First-principles data

MnCu₃ in Pm3̄m by DFT-r2SCAN => ρ 8.23 g/cc, energy relative to the most stable decomposition products 51 meV/atom, cohesive energy 3.72 eV atom⁻¹, N(EF) 0.45 per eV per atom
quartz-type gallium(III) arsenate by DFT-r2SCAN => ρ 4.20 g/cc, energy relative to the most stable decomposition products -60 meV/atom, cohesive energy 4.50 eV atom⁻¹ [experiment: density 4.2 g/cm³ (hexagonal, calculated from X-ray cell)]
hexagonal InGaO₃ by r2SCAN+rVV10 => ρ 6.76 g/cc, energy relative to the most stable decomposition products -6 meV/atom, cohesive energy 4.88 eV atom⁻¹
BaPd₂In₂ in P2₁/m by r2SCAN+rVV10 => ρ 7.90 g/cc, energy relative to the most stable decomposition products 22 meV/atom, cohesive energy 3.94 eV atom⁻¹, N(EF) 0.58 per eV per atom